Simulation summary

Within r²SCAN, SrMg5Au2 [Immm] is found to have an unscreened free-carrier plasma energy ħω_p of 5.55 eV, a lowest of the three principal unscreened plasma energies of 5.14 eV, a lowest bulk plasmon energy of 9.66 eV, a plasmonic figure of merit −ε′/ε″ at 633 nm of 1.2, a solar absorptance at zero transmittance of 23 % and a luminous transmittance of a 10 nm thick film of 33 %.